With DFT (r2SCAN), we obtain for an I-for-Te substitution (site 3 of 3) in VAg3Te4 (Pmn2_1) (1/16 substitution) a net spin magnetization integrated over the cell of 1.038 μB and a maximum local spin moment of 1.706 μB. Calculations on Na substituting for La in MgLa2GeO6 (R-3) (1 in 8) with DFT (PBEsol) (remark: doubtful) yield a net spin magnetization integrated over the cell of 1.118 μB and a maximum local spin moment of 0.069 μB. With DFT (PBEsol), we obtain for a N-for-O substitution in Cs3AuO (cesium auride oxide) (P6_3/mmc) (1/6 substitution) a net spin magnetization integrated over the cell of 0.998 μB and a maximum local spin moment of 0.624 μB. Calculations on an Ir-for-Ge substitution in half-Heusler PtTiGe (F-43m) (1/8 substitution) with DFT (PBEsol) (remark: doubtful: the moment doesn't fit the electron count, so bands are partly filled on this k-mesh) yield a net spin magnetization integrated over the cell of 0.557 μB and a maximum local spin moment of 0.217 μB.